With HSE06-D3(BJ)//r2SCAN+rVV10, we obtain for the reaction Ru(tmm)(CO)3 → Ru(tmm)(CO)2* + CO (Ru(tmm)(CO)3 = tricarbonyl(trimethylenemethane)ruthenium) on (-111) facet of monoclinic HfO2 bearing 2.3 terminal and 2.3 bridging hydroxyl (OH) groups per square nanometer (surface cell area 1.31 nm²) (remark: not checked against measurements) a ΔEr for forming the adsorbed products from the non-interacting reactants of 0.22 eV, a net reaction energy with reactants and products at infinite separation of 0.42 eV and a desorption energy of the gaseous by-product of 0.20 eV.

With transition-state theory on r2SCAN+rVV10, we obtain for the reaction [C4H10O3Si]H* + RuO4 → [C4H10O3Si]ORuO2(OH)* at a full inhibitor layer of butyltrihydroxysilane (bound by Si(nBu)(OH)3 → SiC4H11O3* + ½ H2; 5.1 per nm²) on bare (0001) face of ruthenium (1.57 nm² surface unit cell, gas-phase pressure of 10 Pa) (remark: not checked against measurements; the adsorbed precursor is ionized, so this holds only at about one per cell; with estimated vibrations) a log₁₀ of the net reaction rate per surface site (s⁻¹) at 150 °C, side reactions ignored of -6.7, a log₁₀ of the net reaction rate per surface site (s⁻¹) at 250 °C, side reactions ignored of -5.4 and a log₁₀ of the net reaction rate per surface site (s⁻¹) at 350 °C, side reactions ignored of -4.6.

With r2SCAN+rVV10, we obtain for the reaction MoCl5 → MoCl4* + Cl* at a full inhibitor layer of octylphosphonic acid (bound by OctPO3H2 → PC8H18O3* + ½ H2; 5.0 per nm²) on clean TiN(100) (surface cell area 1.78 nm²) (remark: not checked against measurements; an unconfirmed saddle; the adsorbed precursor is ionized, so this holds only at about one per cell) a barrier height measured from the adsorbed state of 0.83 eV.

Calculations on the reaction Hf(NMe2)4 → Hf(NMe2)3* + NMe2* (Hf(NMe2)4 = tetrakis(dimethylamido)hafnium) at a full inhibitor layer of aniline (bound by aniline → C6H6N* + ½ H2; 3.5 per nm²), less one molecule per cell, on W(110), with half a layer of O in threefold hollows (2×1) (1.70 nm² cell) with r2SCAN+rVV10 (remark: not checked against measurements; from a constrained structure, not a true saddle) yield a TS energy relative to separated reactants of -0.10 eV and a barrier height measured from the adsorbed state of 1.03 eV.